DFT results

Q: What does r²SCAN+rVV10 give for the copper mercury aluminum telluride CuHg₂AlTe₄ in I4̄ (temperature: 300)?
A: The lattice contribution to the c-axis thermal conductivity at 300 K from Boltzmann transport theory at the r2SCAN level is 1.28 W m-1 K-1.

Task: estimate the r²SCAN+rVV10 result for InBeZnCuSe₄ in I4̄ (temperature: 300, grain: 20).
Answer: lattice contribution to the c-axis thermal conductivity at 300 K from Boltzmann transport theory at the r2SCAN level 7.45 W m-1 K-1

Q: What does DFT-r2SCAN give for the hafnium zirconium nitride HfZr₂N₄ in Pnma (temperature: 300)?
A: The lattice contribution to the c-axis thermal conductivity at 300 K from Boltzmann transport theory at the r2SCAN level is 6.18 W m-1 K-1.

Q: What does r²SCAN+rVV10 give for the magnesium zinc telluride Mg₃ZnTe₄ in I4̄2m (temperature: 300)?
A: The lattice contribution to the c-axis thermal conductivity at 300 K from Boltzmann transport theory at the r2SCAN level is 10.77 W m-1 K-1.

Q: What does DFT-r2SCAN give for the lanthanum tin oxide LaSnO in R3̄m (temperature: 300)?
A: The lattice contribution to the c-axis thermal conductivity at 300 K from Boltzmann transport theory at the r2SCAN level is 3.86 W m-1 K-1.

Q: What does r²SCAN+rVV10 give for GeTe2 in P21/c (temperature: 300)?
A: The lattice contribution to the c-axis thermal conductivity at 300 K from Boltzmann transport theory at the r2SCAN level is 0.87 W m-1 K-1.

Task: estimate the r²SCAN+rVV10 result for the cadmium beryllium telluride CdBe₄Te₅ in I4̄ (temperature: 300).
Answer: lattice contribution to the c-axis thermal conductivity at 300 K from Boltzmann transport theory at the r2SCAN level 11.45 W m-1 K-1

Task: estimate the DFT-r2SCAN result for CdCuAgSiTe₄ in I4̄ (temperature: 300).
Answer: lattice contribution to the c-axis thermal conductivity at 300 K from Boltzmann transport theory at the r2SCAN level 2.09 W m-1 K-1

Task: estimate the r²SCAN+rVV10 result for the yttrium scandium oxide Y₃ScO₆ in R3 (temperature: 300).
Answer: lattice contribution to the c-axis thermal conductivity at 300 K from Boltzmann transport theory at the r2SCAN level 8.74 W m-1 K-1

Task: estimate the DFT-r2SCAN result for AlScCO in R3̄m (temperature: 300, grain: 20).
Answer: lattice contribution to the c-axis thermal conductivity at 300 K from Boltzmann transport theory at the r2SCAN level 17.10 W m-1 K-1

Task: estimate the DFT-r2SCAN result for Li3VS4 in I-42m (temperature: 300, grain: 20).
Answer: lattice contribution to the c-axis thermal conductivity at 300 K from Boltzmann transport theory at the r2SCAN level 4.06 W m-1 K-1

Q: What does DFT-r2SCAN give for YSc2N3 in P-3m1 (temperature: 300, grain: 1)?
A: The lattice contribution to the c-axis thermal conductivity at 300 K from Boltzmann transport theory at the r2SCAN level is 14.87 W m-1 K-1.

Task: estimate the DFT-r2SCAN result for GaSiO3 in P1 (temperature: 300).
Answer: lattice contribution to the c-axis thermal conductivity at 300 K from Boltzmann transport theory at the r2SCAN level 0.97 W m-1 K-1

Q: What does DFT-r2SCAN give for scandium monosilicate in P1̄ (temperature: 300)?
A: The lattice contribution to the c-axis thermal conductivity at 300 K from Boltzmann transport theory at the r2SCAN level is 7.39 W m-1 K-1.
In the lab, Sc2SiO5 (monoclinic C2/c) shows a thermal conductivity of 7.5 W/(m K) (single crystal, 303 K, undoped).

Q: What does r²SCAN+rVV10 give for Ge₂Te₃ in C2/c (temperature: 300, grain: 20)?
A: The lattice contribution to the c-axis thermal conductivity at 300 K from Boltzmann transport theory at the r2SCAN level is 0.40 W m-1 K-1.

Task: estimate the DFT-r2SCAN result for the yttrium zirconium oxide Y₂ZrO₅ in Pnma (temperature: 300).
Answer: lattice contribution to the c-axis thermal conductivity at 300 K from Boltzmann transport theory at the r2SCAN level 4.34 W m-1 K-1